Computed values

[DD-PBE0 on HSE06 geometries] baddeleyite (ZrO2), Co-on-Zr substitution, -1 charge state, S = 2, near-C1 symmetry: total cobalt spin population = 3.17 electrons, total oxygen spin population = 0.81 electrons, total zirconium spin population = 0.03 electrons
[DD-PBE0 on HSE06 geometries] zinc-blende SiGe [F-43m], interstitial Co, an ordered alloy, charge +1, spin 1, about Td symmetry: total cobalt spin population = 1.65 electrons, total germanium spin population = 0.05 electrons, total silicon spin population = 0.30 electrons